Calculated properties

bare Co(0001), surface Co atom (bonded to 9 Co, and to C of the adsorbate; 0.1 Å above the adsorbate-free surface's top heavy atom; one of 5 alike) beside the adsorbed product of the step ZnEt* → Zn* + Et* (earlier: ZnEt2 dissociates at its bond to Et), coverage 1.19 per nm² by r²SCAN ΔSCF on r²SCAN+rVV10 geometries (remark: its lab check passed, but had no case like this; its calibration, in a metal, may not carry over; the product may have lower forms; about the mean of a spin-split line) => Co 2p3/2 binding energy (referenced to the Fermi level, calibrated to one measured line) 778.35 eV